| Formula | Space group | System | Method | Result |
|---|---|---|---|---|
| 2H-silver gallium oxide | P6₃/mmc | Sn incorporated on the Ga sublattice (Sn_Ga), 25% Sn | PBEsol | unit-cell parameter a 3.052 Å; cell length c 12.64 Å; average distance from the dopant site to its 6 nearest neighbors 2.154 Å; relative change in mean atomic volume 6.851 % |
| ordered Sb₂Se₁.₅Te₁.₅ | P1̄ | P incorporated on the Se sublattice (P_Se) (6-fold site), 1 in 9 | PBE+D3(BJ) | unit-cell parameter a 4.142 Å; b-axis length 7.133 Å; cell length c 9.889 Å; average distance from the dopant site to its 6 nearest neighbors 2.867 Å; relative change in mean atomic volume -2.065 % |